Computed values

| Crystal | Symmetry | System | Functional | Remark | Electron affinity χ [eV] | experiment |
|---|---|---|---|---|---|---|
| K2GeF6 | #225 | (110) surface plane, 11.6 Å film | hybrid DFT (HSE06) | - | 1.67 | - |
| CsRbTe3 | Cmc21 | (110) surface, 13.7 Å film | DFT-PBEsol | - | 3.23 | - |
| InCdTlBr6 | #149 | (11-20) surface plane, 7.0 Å film | SG4 | - | 4.01 | - |
| CaAl2Te4 | - | (100) film, about 12 Å thick (on the ordered crystal's own axes) | DFT (LDA) | - | 4.16 | - |
| KCO2H | Cmcm | (100) surface, 11.7 Å film | r2SCAN+D3(BJ) | - | 2.40 | - |
| MoSTe | #59 | two-dimensional structure, 2 layers | r2SCAN+D3(BJ)-ATM | - | 4.13 | - |
| CdCaCs2I6 | - | slab model of the (10-10) surface, about 7 Å thick, with Br for the outermost I | DFT-PBEsol | - | 2.65 | - |
| SnCu2SSe2 | #36 | (110) surface plane, 5.9 Å film | HISS | - | 4.48 | - |
| IrPTe | #29 | (010) surface plane, 6.1 Å film | SCAN+rVV10 | - | 4.28 | - |
| Zn3Be2SSe4 | #119 | (100) surface plane, 5.7 Å film | HISS | - | 3.58 | - |
| YHBrI | P-3m1 | sheet, 1 layer | r2SCAN+rVV10 | doubtful | 2.56 | - |
| Mg2SrI6 | #12 | two-dimensional structure, 2 layers | rev-vdW-DF2 | - | 3.18 | - |
| AgGaS2 | Pna21 | (010) surface, 11.9 Å film | DFT-PBEsol | - | 4.34 | - |
| RbMgBi | P4/nmm | (100) surface, 7.4 Å film | revTPSS | - | 2.87 | - |
| CdNaAs | #62 | (001) surface plane, 12.0 Å film | hybrid DFT (HSE06) | - | 2.94 | - |
| Ga4BAs3Sb2 | #160 | (11-20) surface plane, 6.0 Å film | hybrid DFT (HSE06) | - | 4.69 | - |
| HfTlS2Cl | #11 | (001) surface plane, 8.4 Å film | DFT (LDA) | - | 4.76 | - |
| BeGeN2 | #122 | (110) surface plane, 7.4 Å film | DFT (r2SCAN) | - | 3.92 | - |
| Al3B2As5 | #119 | (100) surface plane, 3.7 Å film | DFT (r2SCAN) | - | 3.70 | - |
| PdKCsH4 | #119 | (100) surface plane, 9.1 Å film | DFT (r2SCAN) | - | 1.54 | - |
| Mn2TiS4 | C2/m | (010) surface, 6.6 Å film | DFT (r2SCAN) | doubtful | 4.84 | - |
| Mg2SeTe | I-42d | (110) surface, 17.5 Å film | MS-B86bl | - | 2.87 | - |
| CdInSbSe | - | (11-20) film, about 9 Å thick (on the ordered crystal's own axes), with Bi for the outermost Sb | PBEsol+D3 | - | 3.80 | - |
| hexagonal Gd2O3 | - | (11-20) surface plane, 7.4 Å film | HISS | - | 1.17 | Gd2O3 (Ia-3): electron affinity = 2.5 eV |
| Mn2PbBr6 | - | I-for-Br substitution (IBr) (next to 3 Mn) in a sheet, 1 in 18 | hybrid DFT (HSE06) | - | 3.14 | - |
| CuC4N2H4Cl2 | - | sheet | r2SCAN+D3(BJ)-ATM | - | 4.62 | - |
| Ga2InAs2Sb | #44 | (100) surface plane, 6.3 Å film | DFT (r2SCAN) | - | 4.52 | - |
| Ag2TeS | Cmc21 | (100) surface, 11.1 Å film | HSE12s | doubtful: this k-mesh is coarse for a metal | 4.29 | - |
| Pt2HfS3Se3 | #8 | two-dimensional structure, 1 layer | HSE06+D3 | doubtful | 4.59 | - |
| Pb2SSe | I41/amd | (110) surface, 4.2 Å film | HISS+SOC | - | 3.36 | - |
| Tl2PtCl5Br | I4mm | (100) surface, 13.8 Å film | HISS | - | 4.83 | - |
| Zn3HgSTe3 | #38 | (010) surface plane, 12.7 Å film | DFT (r2SCAN) | - | 4.86 | - |